Simulation summary

Within r2SCAN, an O atom (bonded to 3 Ga; 3.43 Å from the defect) at interstitial H (charge -1; as a hydroxyl; nearest metals Ga at 2.6 Å, In at 2.7 Å, Ga at 2.8 Å, Ga at 3.1 Å and Ga at 3.2 Å) in amorphous In-Ga-O with In:Ga = 1:5 (remark: such values missed their lab check; a learned potential made the glass; metals trap two of the electrons, and in HSE06 such forms are almost never as stable as charge +1; includes a lasting rearrangement of the glass) is found to have a quadrupole coupling C_Q of ¹⁷O of 6.30 MHz and a field-gradient asymmetry η of 0.13.
An O atom (bonded to 3 Ga; to 4 Ga without the defect; 2.88 Å from the defect) at interstitial H (charge -1; as H on metal; nearest metals Ga at 1.5 Å, Ga at 2.5 Å, Ga at 2.8 Å, Ga at 3.2 Å and Ga at 3.4 Å) in amorphous-phase Ga2O3 was studied in r2SCAN (remark: such values missed their lab check; a learned potential made the glass; usually not the lowest form at this charge), where its quadrupole coupling C_Q of ¹⁷O equals 4.91 MHz and its field-gradient asymmetry η equals 0.37.
An O atom (bonded to 2 In, 1 Ga and 1 Zn; 2.83 Å from the defect) at interstitial H (charge -1; as H on metal; nearest metals Zn at 1.6 Å, Zn at 1.8 Å, In at 2.6 Å, Ga at 3.1 Å and Ga at 3.4 Å) in amorphous In-Ga-Zn oxide (In:Ga:Zn = 2:3:1) was studied in LAK on r²SCAN geometries (remark: such values missed their lab check; a learned potential made the glass; usually not the lowest form at this charge; includes a lasting rearrangement of the glass), where its quadrupole coupling C_Q of ¹⁷O equals -1.74 MHz.
Within HSE06 on r²SCAN geometries, an O atom (bonded to 4 In; 2.80 Å from the defect) at interstitial H (charge -1; as H on metal; nearest metals In at 2.0 Å, In at 2.1 Å, In at 2.4 Å, In at 2.8 Å and In at 3.3 Å) in amorphous-phase In2O3 (remark: such values missed their lab check; a learned potential made the glass; usually not the lowest form at this charge) is found to have a quadrupole coupling C_Q of ¹⁷O of -2.98 MHz.
Within HSE06 on r²SCAN geometries, an O atom (bonded to 3 In; 2.53 Å from the defect) at an O vacancy (charge 0; the missing O was bonded to 4 In; nearest metals In at 2.0 Å, In at 2.0 Å, In at 2.5 Å, In at 2.6 Å and In at 3.3 Å) in amorphous In-Zn-O with In:Zn = 2:1 (remark: such values missed their lab check; a learned potential made the glass; it may ionize in a larger cell; includes a lasting rearrangement of the glass) is found to have a quadrupole coupling C_Q of ¹⁷O of 5.22 MHz.
An O atom (bonded to 3 In and 1 Ga; 3.73 Å from the defect) at interstitial H (charge -1; as a hydroxyl; nearest metals Ga at 2.4 Å, Ga at 2.6 Å, Ga at 2.6 Å, In at 2.7 Å and In at 3.4 Å) in amorphous In-Ga oxide (In:Ga = 1:1) was studied in HSE06 on r²SCAN geometries (remark: such values missed their lab check; a learned potential made the glass; metals trap two of the electrons, and in HSE06 such forms are almost never as stable as charge +1), where its quadrupole coupling C_Q of ¹⁷O equals -2.21 MHz.
An O atom (bonded to 3 In; 3.41 Å from the defect) at interstitial H (charge +1; as a hydroxyl; nearest metals Zn at 2.4 Å, Ga at 2.5 Å, Ga at 2.5 Å, In at 2.7 Å and In at 2.8 Å) in non-crystalline In–Ga–Zn oxide with [In]:[Ga]:[Zn] = 1:4:1 was studied in LAK on r²SCAN geometries (remark: such values missed their lab check; a learned potential made the glass), where its quadrupole coupling C_Q of ¹⁷O equals 3.87 MHz.
An O atom (bonded to 1 In, 1 Ga and 1 Zn; 2.78 Å from the defect) at an O vacancy holding one H (charge +1; as H on metal; the missing O was bonded to 1 In, 2 Ga and 1 Zn; nearest metals Ga at 1.8 Å, In at 2.0 Å, Ga at 2.6 Å, Zn at 3.1 Å and Ga at 3.2 Å) in non-crystalline In–Ga–Zn oxide with [In]:[Ga]:[Zn] = 3:2:1 was studied in LAK on r²SCAN geometries (remark: such values missed their lab check; a learned potential made the glass), where its quadrupole coupling C_Q of ¹⁷O equals 5.43 MHz.